When the (110) surface of ZrTiN2 [P4/mmm] (4.4 Å film) is calculated with GGA-PBE (remark: doubtful: it includes the strain energy of another functional's geometry), the surface energy is 1.24 J/m².